Simulation summary

[DFT (r2SCAN)] interstitial F at the coincidence interface of Si-terminated CoSi2(111) with β-Si3N4(0001), one solute atom per 0.49 nm², matched at 4:1 surface cells, rotated by 0°, Si3N4 strained by -1.2% and -1.2% (remark: not checked against measurements; an idealized interface, with no sites tried inside the Si3N4; depends on the coverage, as the cell is narrow; may not be fully relaxed; the fracture surfaces are metastable): free-surface segregation energy from its most stable form, which pushes one Co off its site into an interstice, in bulk CoSi2 (negative if bound) (solute on the CoSi2 fracture surface) = -3.30 eV